At the transition-state theory on optB88-vdW//r²SCAN+rVV10 level, the reaction TiCl4 → TiCl4* (between the inhibitors) at a full inhibitor layer of butanethiol (bound by BuSH → C4H9S* + ½ H2; 5.7 per nm²), less one molecule per cell, on bare Ru(0001) slab (lateral cell area 1.57 nm², under 10 Pa of gas) (remark: not checked against measurements; each molecule is taken to wait as the bound ion; from a constrained structure, not a true saddle; the inhibitors move aside, over an unknown barrier; the top may be a constrained point on the way into the layer; with estimated vibrations) shows a log10(k_rev/s⁻¹) at 250 °C of -1.5 and a log10 of the reaction probability at 250 °C of -2.2.
At the transition-state theory on rev-vdW-DF2//r²SCAN+rVV10 level, the reaction MoOF4 → MoOF3* + F* at a full inhibitor layer of acetylacetone (enol) (bound by Hacac → C5H7O2* + ½ H2; 2.7 per nm²) on bare W(110) slab (lateral cell area 1.48 nm², under 10 Pa of gas) (remark: not checked against measurements; other bonds change too; with estimated vibrations) shows a log10(k_rev/s⁻¹) at 400 °C of 5.1.
According to transition-state theory on optB88-vdW//r²SCAN+rVV10, the reaction MoO2Cl2 → MoOCl2* + O* at a full inhibitor layer of pyrrole (bound by pyrrole → C4H4N* + ½ H2; 4.6 per nm²) on bare Mo(110) slab (lateral cell area 1.54 nm², under 10 Pa of gas) (remark: not checked against measurements; from a constrained structure, not a true saddle; includes a rearrangement of the surface; the inhibitors move aside, over an unknown barrier; the top may be a constrained point on the way into the layer; with estimated vibrations) has a log10(k_rev/s⁻¹) at 400 °C of 3.4.
At the transition-state theory on rev-vdW-DF2//r²SCAN+rVV10 level, the reaction Co(CO)3(NO) → Co(CO)2(NO)* + CO on amorphous Si3N4 with 4.3 NH2 and 4.3 NH per nm² (1.16 nm² cell, gas at 10 Pa) (remark: this method missed its lab check on sticking probabilities; its edge-sharing tetrahedra may be unusually reactive; one patch of a glass that a learned potential made; the slab has a lower form) shows a log10(k_rev/s⁻¹) at 250 °C of 7.3 and a log10 of the reaction probability at 250 °C of -10.8.
According to transition-state theory on r²SCAN+rVV10, the reaction C4H9S* + H2 → BuSH + H* at a full inhibitor layer of butanethiol (bound by BuSH + OH* → C4H9S* + H2O; 5.6 per nm²) on Cu2O(100) with a bridging OH density of 5.6 nm⁻², as a model of the native oxide on Cu (lateral cell area 1.43 nm², under 10 Pa of gas) (remark: this method missed its lab check on layers' densities and losses; a higher saddle may lie on the way) has a log10(k_rev/s⁻¹) at 250 °C of 7.7 and a log10 of the reaction probability at 250 °C of -18.1.
At the transition-state theory on ωB97M-V//r²SCAN+rVV10 level, the reaction OH* + Hhfac → hfac* + H2O (Hhfac = hexafluoroacetylacetone (enol)) on amorphous HfO2 with 6.7 OH/nm² (lateral cell area 1.19 nm², under 10 Pa of gas) (remark: r2SCAN+rVV10 missed its lab check on sticking probabilities; one patch of a glass that a learned potential made; other bonds change too; with estimated vibrations) shows a log10(k_rev/s⁻¹) at 250 °C of 5.8.
At the transition-state theory on rev-vdW-DF2//r²SCAN+rVV10 level, the reaction OH* + BuSH → SBu* + H2O (BuSH = butanethiol) on wurtzite-structure (B4) CoO(0001) with 5.7 bridging OH per nm², standing in for the native oxide of cobalt (lateral cell area 1.40 nm², under 10 Pa of gas) (remark: this method missed its lab check on sticking probabilities; this method nearly closes the oxide's gap) shows a log10(k_rev/s⁻¹) at 250 °C of 11.2 and a log10 of the reaction probability at 250 °C of 0.0.
At the transition-state theory on optB88-vdW//r²SCAN+rVV10 level, the reaction WCl5 → WCl4* + Cl* at a full inhibitor layer of aniline (bound by aniline → C6H6N* + ½ H2; 4.5 per nm²), less one molecule per cell, on bare (100) face of TiN (lateral cell area 1.78 nm², under 10 Pa of gas) (remark: not checked against measurements; from a constrained structure, not a true saddle; with estimated vibrations) shows a log10(k_rev/s⁻¹) at 400 °C of 4.5 and a log10 of the reaction probability at 400 °C of 0.0.
According to transition-state theory on optB88-vdW//r²SCAN+rVV10, the reaction [C4H9O3P]H* + Hf(OtBu)4 → [C4H9O3P]Hf(OtBu)3* + tBuOH (Hf(OtBu)4 = tetrakis(tert-butoxo)hafnium) at a full inhibitor layer of butylphosphonic acid (bound by BuPO3H2 → PC4H10O3* + ½ H2; 5.4 per nm²), less one molecule per cell, on bare Cu(111) slab (lateral cell area 1.48 nm², under 10 Pa of gas) (remark: not checked against measurements; a chelated product may be lower; a higher saddle may lie on the way; a product has no bond to the surface, and might desorb; an unconfirmed saddle; the reference layer relaxed to a lower form; with estimated vibrations) has a log10(k_rev/s⁻¹) at 250 °C of -0.3.
At the transition-state theory on HSE06-D3(BJ)//r²SCAN+rVV10 level, the reaction [C2H3O2]* + MoCl5 → Cl* + [C2H3O2]MoCl4* at a full inhibitor layer of acetic acid (bound by AcOH + OH* → C2H3O2* + H2O; 3.9 per nm²) on amorphous Ta2O5 with 4.7 OH/nm² (lateral cell area 1.27 nm², under 10 Pa of gas) (remark: not checked against measurements; from a constrained structure, not a true saddle; in the adsorbed product the ligand only bridges to the surface; one patch of a glass that a learned potential made; other bonds change too; the slab has a lower form; with estimated vibrations) shows a log10(k_rev/s⁻¹) at 400 °C of 8.1.
At the transition-state theory on HSE06-D3(BJ)//r²SCAN+rVV10 level, the reaction O-H* + SiMe2Cl2 → O-SiMe2Cl* + HCl (SiMe2Cl2 = dichlorodimethylsilane) on amorphous SiO2 with 4.1 OH/nm² (lateral cell area 1.45 nm², under 10 Pa of gas) (remark: r2SCAN+rVV10 missed its lab check on sticking probabilities; one patch of a glass that a learned potential made; the reference surface relaxed to a lower form; the slab has a lower form) shows a log10(k_rev/s⁻¹) at 250 °C of 2.0 and a log10 of the reaction probability at 250 °C of -8.1.
At the transition-state theory on optB88-vdW//r²SCAN+rVV10 level, the reaction butanal → C4H7O* + H* (by C-H scission) on bare C54 TiSi2(001) surface (lateral cell area 1.57 nm², under 10 Pa of gas) (remark: r2SCAN+rVV10 missed its lab check on sticking probabilities; other bonds change too; the slab has a lower form) shows a log10(k_rev/s⁻¹) at 250 °C of 9.2 and a log10 of the reaction probability at 250 °C of 0.0.
At the transition-state theory on HSE06-D3(BJ)//r²SCAN+rVV10 level, the reaction [C6H6N]* + MoCl5 → Cl* + [C6H6N]MoCl4 at a full inhibitor layer of aniline (bound by aniline + OH* → C6H6N* + H2O; 2.7 per nm²) on amorphous TiO2 with 4.1 OH/nm² (lateral cell area 1.46 nm², under 10 Pa of gas) (remark: not checked against measurements; from a constrained structure, not a true saddle; in the adsorbed product the ligand only bridges to the surface; one patch of a glass that a learned potential made; the products lie above the transition state; with estimated vibrations) shows a log10(k_rev/s⁻¹) at 400 °C of 11.6.
At the transition-state theory on rev-vdW-DF2//r²SCAN+rVV10 level, the reaction [C2H5O]* + MoCl5 → Cl* + [C2H5O]MoCl4 at a full inhibitor layer of ethanol (bound by EtOH + OH* → C2H5O* + H2O; 5.4 per nm²) on amorphous Al2O3 with 7.2 OH/nm² (lateral cell area 1.11 nm², under 10 Pa of gas) (remark: not checked against measurements; from a constrained structure, not a true saddle; in the adsorbed product the ligand only bridges to the surface; one patch of a glass that a learned potential made; the slab has a lower form; with estimated vibrations) shows a log10(k_rev/s⁻¹) at 400 °C of 3.2.
According to transition-state theory on r²SCAN+rVV10, the reaction Ru(tmm)(CO)3 → C7H5O3Ru* + H* (by C-H scission; Ru(tmm)(CO)3 = tricarbonyl(trimethylenemethane)ruthenium) on bare Co(0001) (0.84 nm² cell, gas at 10 Pa) (remark: this method missed its lab check on sticking probabilities; with estimated vibrations) has a log10(k_rev/s⁻¹) at 250 °C of 9.6 and a log10 of the reaction probability at 250 °C of 0.0.
At the transition-state theory on r²SCAN+rVV10 level, the reaction O-H* + HfCl4 → O-HfCl3* + HCl on hydroxylated monoclinic ZrO2(-111), with 4.5 bridging OH per nm² (1.33 nm² cell, gas at 10 Pa) (remark: this method missed its lab check on sticking probabilities; a higher saddle may lie on the way; an unconfirmed saddle; the saddle covers only part of the step; the saddle may be that of another motion; with estimated vibrations) shows a log10(k_rev/s⁻¹) at 250 °C of 11.2 and a log10 of the reaction probability at 250 °C of 0.0.